First-principles data

AgAuCuSn (P3m1, No. 156), -3% biaxial strain in the (0001) plane, other dimensions held | PBEsol (remark: doubtful) | strain energy 24.43 meV/atom